DFT results

Crystal; Space group; System; experiment; Functional; Remark; Result
MoNi2Zn; P4/mmm; (110) surface, 9.3 Å film; -; r²SCAN+rVV10; -; density of electronic states g(E) within roughly 0.2 eV on either side of the Fermi level 0.722 states/eV per atom
Sc5Ag4In; P4/mmm; -; -; PBEsol; -; cell volume per atom 19.8 Å³/atom
UCoAl; P-62m; (10-10) surface, 16.7 Å film; -; PBEsol; doubtful; "density of electronic states g(E) within roughly 0.2 eV on either side of the Fermi level 1.580 states/eV per atom; largest on-site spin moment 1.633 Bohr magnetons"
In3GaSe4; P-6m2; S substituting for Se (site 1 of 4), 1 in 24; -; HSE06+D3(BJ); -; "calculated largest gap near E_F 1.219 eV; calculated energy gap between occupied and unoccupied states 1.219 eV"
InAs; -; Ti_{In} defect, 1/16 substitution; -; SOGGA; -; "total spin magnetic moment of the cell 0.927 Bohr magnetons; largest on-site spin moment 0.716 Bohr magnetons"
rhombohedral Ti3AgTe6; R-3, #148; (11-20)-oriented surface, 9.8 Å thin film; -; HSE06; -; density of electronic states g(E) within roughly 0.2 eV on either side of the Fermi level 0.275 states/eV per atom
monoclinic InAl7P2As6; Pm, #6; Pb_{Al} defect (site 6 of 7), 1/14 substitution; -; SevenNet-0 (machine-learned potential); -; substitution energy 1.80 eV
Ta2Se3Te; P-6m2; neutral O interstitial, 36-atom cell, from the pure elements; -; MACE-MPA-0 (machine-learned potential); doubtful: it includes the strain energy of another functional's geometry; defect formation energy -1.29 eV
rhombohedral InTe; R-3m, #166; -; InTe (tetragonal, I4/mcm): electron mass 0.09 m_e; r²SCAN+D4+SOC; doubtful; effective mass of electrons 0.27 mₑ
MgCu2SiSe3Te; Cm; -; -; LDA; -; m_h* (harmonic average over directions) 0.256 mₑ
6H-BaFeO3; P63/mmc; S substituting for O (site 2 of 2), 1 in 18; -; PBEsol; -; "density of electronic states g(E) within roughly 0.4 eV on either side of the Fermi level 0.276 states/eV per atom; spin polarization ratio near the Fermi energy -59.99 %; total spin magnetic moment of the cell 20 Bohr magnetons; largest on-site spin moment 3.441 Bohr magnetons"
trigonal NbMoN2; P-31m, #162; -; -; PBEsol; -; calculated E_g 0.00 eV
Ta3MoAsP3; Amm2; -; -; r²SCAN; -; ΔH_f -0.83 eV per atom
InRhO3 perovskite; -; (100)-oriented surface, 5.4 Å thin film; -; HSE06; -; IP 6.06 eV
tetragonal Cs4RuO4; I4/m, #87; (001)-oriented surface, 8.8 Å thin film; -; PET-OMat-S (machine-learned potential); not the ground state; γ_surf 0.17 J m⁻²
rhombohedral CaPdAgZn; R3m, #160; (11-20)-oriented surface, 4.4 Å thin film; -; PBEsol; doubtful; work function Φ 4.03 eV
orthorhombic PbZn2CdSSe3; Pmm2, #25; -; -; PET-OMAD-S (machine-learned potential); -; largest normal-mode wavenumber at the simulation cell's Brillouin-zone center 273.9 1/cm
monoclinic Ba3IrO6; C2/m, #12; -; -; HSE06; not the ground state; calculated E_g 1.67 eV
BaCuAs; I41md; (110) surface, 4.7 Å film; -; HISS; -; calculated minimum direct band gap 1.020 eV
orthorhombic VCr2AlB4; Pmmm, #47; neutral Vac_{Al} defect, 32 atoms per supercell; -; LDA; -; density of electronic states g(E) within roughly 0.4 eV on either side of the Fermi level 0.509 states/eV per atom
IrB2; Pmmn; (100) surface, 7.8 Å film; -; PBEsol; -; work function Φ 5.25 eV
tetragonal CrPd6Sn; P4/mmm, #123; -; -; mBEEF; -; "density of electronic states g(E) within roughly 0.4 eV on either side of the Fermi level 0.898 states/eV per atom; spin polarization ratio near the Fermi energy 37.18 %; largest on-site spin moment 3.513 Bohr magnetons"
tetragonal La2Pd4CuGa3; P-4m2, #115; -; -; r²SCAN+D3(BJ)+SOC; -; density of electronic states g(E) within roughly 0.4 eV on either side of the Fermi level 0.612 states/eV per atom
tetragonal Ta2NbW5; I4/mmm, #139; (100)-oriented surface, 9.0 Å thin film; -; r²SCAN; -; calculated E_g 0.00 eV